First-principles data

We ran DFT-PBEsol on a neutral B_i center in chromium diboride (P63/mmc, no. 194) (48-atom cell, Cr-rich) and found that its E_form is 2.05 eV. We ran DFT-PBEsol on the (101) surface of ScTa2Ga4 (I4/mmm) (8.4 Å film) and found that its calculated band gap is 0.00 eV. We ran AK13 on Cd substituting for Ag in AgSe2O5 (P-1) (1 in 4) (remark: doubtful) and found that its total magnetic moment per cell is 0.004 μB and its max. atomic spin moment ms is 0.001 μB. We ran PBEsol+U on AgCrTiS4 (I212121, no. 24) and found that its max. atomic spin moment ms is 3.247 μB. We ran N12-SX on the (100) surface plane of CdNiF4 (Cmmm, no. 65) (10.4 Å film) and found that its VBM depth below vacuum is 9.07 eV. We ran DFT-PBEsol on PbSiGe3O9 (P-6c2) and found that its calculated band gap is 3.19 eV. When a Si_P center (next to 4 Al) in GaAlPSb (P-4m2, no. 115) (1 in 8) is calculated with DFT-HSE06, the substitution energy is 2.18 eV. When a sheet of LiTlCl4 (C2/m) (1 layer) is calculated with TASK, the electron affinity χ is 5.33 eV. When the (110) surface plane of ZrWO4 (I41/amd, no. 141) (5.2 Å film) is calculated with DFT-r2SCAN, the surface formation energy is 1.40 J/m2. When Sr2PtAl (R3m, no. 160) is calculated with optB88-vdW, the electronic density of states near the Fermi level (within about 0.2 eV) is 0.796 states/eV per atom and the ⟨vF⟩ is 4.267 10⁵ m/s. When a neutral Zr_Al center (site 1 of 2) in PbAl2ZrO6 (R3, no. 146) (70-atom cell, from the pure elements) is calculated with DFT-r2SCAN, the E_form is 0.83 eV. We ran BEEF-vdW on Co substituting for Ni in Pt3Ni (Pmmm) (1 in 8) (remark: doubtful: it includes the strain energy of another functional's geometry) and found that its substitution energy is -0.08 eV. When Ti3Fe2Ga (P4/mmm, no. 123) is calculated with DFT-HSE06, the calculated band gap is 0.00 eV. We ran DFT-HSE06 on the (110) surface plane of MgHfPtPd (F-43m, no. 216) (4.6 Å film) (remark: doubtful: it includes the strain energy of another functional's geometry) and found that its surface formation energy is 1.42 J/m2. We ran DFT (LDA) on MgZnCdS2Se (Cc, no. 9) (remark: doubtful: it includes the strain energy of another functional's geometry) and found that its formation energy referenced to the Cmc21 phases of Mg2CdS2Se and Zn2CdS2Se is 4.001 meV atom⁻¹. When a F_H center in CeIrAlH2 (P63/mmc, no. 194) (1 in 12) is calculated with DFT-PBEsol, the substitution energy is -2.28 eV. We ran LDA+U+SOC on neptunium trichloride (P63/m, no. 176) and found that its magnetization M is 0.88 Bohr magnetons per atom. When the (001) surface of HfZr2Cr2N5 (C2/m) (9.8 Å film) is calculated with PET-OMat-S (machine-learned potential), the surface formation energy is 1.19 J/m2. We ran DFT-r2SCAN on the (11-20) surface of RbCaCO3F (P-6m2) (7.7 Å film) and found that its electron affinity χ is 1.28 eV. When the (010) surface plane of HfW3C4 (C2/m, no. 12) (6.2 Å film) is calculated with HSEsol+SOC, the electronic density of states near the Fermi level (within about 0.2 eV) is 0.340 states/eV per atom. We ran DFT (LDA) on CoMn (Pm-3m, no. 221) and found that its magnetization M is 1.98 Bohr magnetons per atom. When Sr4Mg3Ag (P4/mmm, no. 123) is calculated with DFT-HSE06, the electronic density of states near the Fermi level (within about 0.2 eV) is 0.713 states/eV per atom. We ran DFT (LDA) on the (100) surface plane of Ti5Te (Cmmm, no. 65) (6.0 Å film) and found that its E_vac − EF is 3.75 eV. When the (100) surface plane of Sc3SnO (P4/mbm, no. 127) (12.3 Å film) is calculated with DFT-HSE06 (remark: doubtful: it includes the strain energy of another functional's geometry), the surface formation energy is 1.27 J/m2.